DFT results

InAgO (Cmme), at 9 GPa by PBEsol → unit-cell parameter b 8.589 Å, c-axis lattice parameter 3.154 Å, density 8.367 g cm⁻³